Calculated properties

Within r2SCAN+rVV10, the hexagonal InPb₂Bi (112̄0) surface (P6̄m2, No. 187) is found to have a surface energy of 0.44 J/m². Within r²SCAN, antiperovskite Nd3InN (Pm-3m) is found to have a density of 7.34 g/cm³, an energy above competing phases of -111 meV/atom and a states at Fermi level of 0.36 per eV per atom. Within r2SCAN+rVV10, NaSi3As3 (Cmc21) is found to have a formation energy of -0.25 eV per atom. cubic Sc₃NCl₃ (I4₁32, No. 214) was studied in r²SCAN, where its spin polarisation of the current, negative for the minority spin equals 0.00 %, its lowest plasma frequency of any direction equals 2.06 eV, its highest plasma frequency of any direction equals 2.06 eV, its resistivity times mean free path equals 25.8 10⁻¹⁶ Ω m², its resistivity times mean free path, along the best axis equals 25.8 10⁻¹⁶ Ω m² and its resistivity times mean free path, along the worst axis equals 25.8 10⁻¹⁶ Ω m². Within r2SCAN+U, monoclinic K₄Ti₉O₂₀ (C2, No. 5) is found to have a volume of 13.5 Å³ per atom. T12-Si was studied in r²SCAN, where its calculated band gap equals 0.99 eV. Measurements on Si (phase not stated) find a band gap of 1.1 eV (indirect, bulk). Within r2SCAN+rVV10, harmonic, Sc2Hf3GaSb3 (P63/mcm) (element: Sb) is found to have a lowest optical phonon at Γ (negative if imaginary) by r2SCAN of 49 cm⁻¹, a highest phonon at Γ without the LO shift by r2SCAN of 309 cm⁻¹, a lowest phonon among the waves that double the cell (negative if imaginary) by r2SCAN of 40 cm⁻¹, a most imaginary phonon (negative, or 0 if there is none) by r2SCAN of 0 cm⁻¹, a top of the phonon spectrum by r2SCAN of 309 cm⁻¹ and a mean phonon frequency by r2SCAN of 151 cm⁻¹. orthorhombic CsPt₁₀As₃ (Amm2, No. 38) was studied in r²SCAN, where its magnetic moment equals 0.00 μB per atom. Within r2SCAN, harmonic, triclinic Be₂Nb₂O₇ (P1̄, No. 2) is found to have a lowest optical phonon at Γ (negative if imaginary) by r2SCAN of 145 cm⁻¹, a highest phonon at Γ without the LO shift by r2SCAN of 880 cm⁻¹, a lowest phonon among the waves that double the cell (negative if imaginary) by r2SCAN of 77 cm⁻¹, a most imaginary phonon (negative, or 0 if there is none) by r2SCAN of 0 cm⁻¹, a top of the phonon spectrum by r2SCAN of 1012 cm⁻¹ and a mean phonon frequency by r2SCAN of 453 cm⁻¹. stibioclaudetite (SbAsO₃) was studied in DD-RSH-CAM with spin-orbit coupling, where its calculated band gap equals 5.44 eV. triclinic C₁₇H₅₀Br (P1, No. 1) (wavelength: 633, thickness: 10) was studied in r2SCAN, from the optical spectrum, where its plasma energy of the free electrons equals 1.66 eV. Within HSE, tetragonal SiS₂ (P4₂/nmc, No. 137) is found to have a calculated least direct gap of 3.23 eV, a density of 2.11 g/cm³ and an energy above competing phases of 98 meV/atom. In the lab, SiS2 (orthorhombic, Ibam) shows a density of 2.04 g/cm³.